DFT results

Within DFT-PBEsol, Bi4AsO4I (C2/m) is found to have a cell volume per atom of 19.5 Å³/atom.

tetragonal CaPd2Si2 (I4/mmm, tetragonal) was studied in DFT-PBEsol, where its cell volume per atom equals 17.1 Å³/atom.